Simulation summary

Er-doped wurtzite AlN with Er on 4.17% of cation sites, zero external stress, single Al46Er2N48 SQS cell, concerted ferroelectric switching via layered hexagonal geometry
functional: DFT-r2SCAN
remark: the same calculation in r2SCAN+rVV10 missed its lab check; real films switch at far lower fields
intrinsic coercive field from the path's steepest slope (forward): 31.1 MV/cm
intrinsic coercive field from the path's steepest slope (backward): 31.1 MV/cm

a-Si3N4 surface bearing 4.3 NH2 groups and 4.3 NH groups per nm², bis(ethylcyclopentadienyl)ruthenium adsorbed on a full inhibitor layer of CF3COOH (bound by CF3COOH + NH2* → C2O2F3* + NH3; 3.4 per nm²), surface cell area 1.16 nm²
functional: transition-state theory on r2SCAN+rVV10
remark: not checked against measurements; one patch of a glass that a learned potential made; the slab has a lower form; with estimated vibrations
Arrhenius activation energy of molecular desorption (250 °C): 0.67 eV
log10 of the prefactor of molecular desorption in s⁻¹ (250 °C): 18.2
log10 of the rate constant of molecular desorption in s⁻¹ (150 °C): 10.2
log10 of the rate constant of molecular desorption in s⁻¹ (250 °C): 11.8
log10 of the rate constant of molecular desorption in s⁻¹ (350 °C): 12.8

amorphous hydrogenated silicon with 10 at.% hydrogen content (simulated as H12Si108), reaction Si-Si + NH3 → Si-NH2 + H-Si of one molecule with one Si-Si bond, minimum encountered when sampling such bonds
functional: PBE0-D3(BJ) on r2SCAN+rVV10 geometries
remark: barely checked against measurements; a learned potential made the glass; some cells of the glass have a lower form; probably about 0.2 eV too low, to judge by coupled cluster on molecules; the energy may include a settling of the glass
transition-state energy (relative to the free gas and the empty glass): 0.13 eV

gaseous C2F5CN, name: pentafluoropropionitrile
functional: ωB97M-V//ωB97X-D3(BJ)
C 2p share of the extra electron's orbital in the much stretched anion: 42 %
F 2p share of the extra electron's orbital in the much stretched anion: 31 %
N 2p share of the extra electron's orbital in the much stretched anion: 18 %
share of the extra electron's orbital in the much stretched anion that lies outside the free atoms' occupied shells: 5 %
root-mean-square radius of the extra electron's orbital in the much stretched anion: 1.7 Å

the reaction CH3OH* → CH2OH* + H* on Ru(0001) precovered with 1.3 (EtCp) per nm², 1.59 nm² cell
functional: r2SCAN+rVV10//rev-vdW-DF2
remark: the same calculation in rev-vdW-DF2 missed its lab check on clean surfaces' barriers; the clean surface's cell may differ in width
energy of the transition state less that on the clean surface, both relative to the gas: 0.21 eV

In2O3 in the amorphous phase, In atom (bonded to 5 O; 2.60 Å from the defect) at interstitial H (charge -1; as H on metal; nearest metals In at 2.0 Å, In at 2.0 Å, In at 2.6 Å, In at 2.8 Å and In at 3.4 Å)
functional: HSE06 on r2SCAN geometries
remark: such values missed their lab check, which had only other elements; a learned potential made the glass; usually not the lowest form at this charge
quadrupole coupling C_Q of ¹¹⁵In: 82 MHz

intermediate in the gas-phase oxidative addition of CH4 to W(CO)5 to give WH(CH3)(CO)5, singlet, both breaking and forming bonds present, off the reaction path
functional: PW6B95-D3(BJ)//ωB97X-D3(BJ)
remark: not checked against measurements
enthalpy at 298 K relative to the separated reactants: -38.4 kJ/mol

2H-aluminium nitride, C incorporated on the N sublattice, direction-averaged, q = -1, n_def = 1e20 cm⁻³, carrier-phonon scattering not included
functional: PBEsol (partly with r2SCAN force constants) + T-matrix and Boltzmann transport
remark: the same calculation in r2SCAN missed its lab check on dopants that give free carriers; the defect's scattering is probably a little low; the change in the bonds probably reaches beyond the atoms calculated
lattice thermal conductivity at 200 K: 501 W/(m K)
lattice thermal conductivity at 400 K: 184 W/(m K)
lattice thermal conductivity at 600 K: 112 W/(m K)

initially unpassivated RuAl(110) with oxygen adsorbed to an areal density of 23.9 atoms/nm², 1.00 nm² supercell
functional: rev-vdW-DF2//r2SCAN+rVV10
remark: a rebuilt layer, which a real surface needn't reach; r2SCAN+rVV10 missed its lab check on level shifts; r2SCAN+rVV10's magnetism here may be an artefact
work function: 4.68 eV
change in work function from the unmodified surface: -0.25 eV

clean (0001) surface of cobalt, surface Co atom (bonded to H and 9 Co; level with the adsorbate-free surface's top heavy atom; one of 3 alike) beside adsorbed atomic H, adsorbed at a surface density of 1.19 × 10¹⁴ per cm²
functional: r2SCAN ΔSCF on r2SCAN+rVV10 geometries
remark: about the mean of a spin-split line
core-level Co 2p3/2 binding-energy shift (relative to the substrate's own line): -0.08 eV
initial-state part of the Co 2p3/2 shift (relative to the substrate's own line): -0.10 eV
final-state (screening) part of the Co 2p3/2 shift (relative to the substrate's own line): 0.02 eV

fcc Ir symmetric tilt Σ5 (210)/[001] GB with Cu solute, ground-state solute position, one solute per 0.83 nm² of boundary
functional: DFT-r2SCAN
shortest Cu-Ir distance from the solute: 2.61 Å
Bader charge of the Cu solute: 0.38 e
Voronoi volume of the Cu solute: 14.1 Å³

zincblende boron nitride, Zn at an interstitial site, net charge +2 e
functional: PBEsol (partly with r2SCAN force constants) + T-matrix
remark: not checked against measurements; the defect's scattering is probably a little low; a weak resonance can come from the cell's size; from a small supercell, whose images affect the defect strongly
resonant phonon-scattering frequency: 4.7 THz

the reaction CH3CHCHC* → CH2CHCHC* + H* on Ni(111)
functional: rev-vdW-DF2
remark: not checked against measurements
reaction energy (each species adsorbed separately): -0.34 eV

a parallel bilayer of ZrSe2 in AbC CaB stacking, sites lettered from the bottom, anions in capitals
functional: rev-vdW-DF2
remark: not checked against measurements; sensitive to the choice of valence shells
energy relative to AbC AbC stacking: 92.25 meV per unit cell
interlayer spacing between the facing atomic planes: 3.566 Å

near-interface O vacancy with added NH, for a-HfO2 on a-InGaZn4O7, z = 0.2 Å into amorphous HfO2, with z = 0 at interface 1
functional: HISS
remark: one site in one model; the defect moves or rebonds away from this site; a lower structure may be missing; the passivant doesn't stay bonded at the defect; includes a wider rearrangement of the stack; not checked against measurements
binding energy (positive if bound) relative to a free NH radical (Fermi level at the VBM of amorphous InGaZn4O7): 5.05 eV
binding energy (positive if bound) relative to a free NH radical (Fermi level at mid-gap of amorphous InGaZn4O7): 1.90 eV

O-covered Mo(110) (0.50 ML, threefold sites, 2×1), S atom (bonded to H and C, and to Mo of the surface) of intact adsorbed BuSH, adsorbed at a surface density of 0.89 × 10¹⁴ per cm²
functional: RPBE ΔSCF on r2SCAN+rVV10 geometries
remark: its lab check passed, but had no case like this; at best metastable, as a reacted form is lower
core-level S 2p3/2 binding energy (from the Fermi level, calibrated to one measured line): 163.68 eV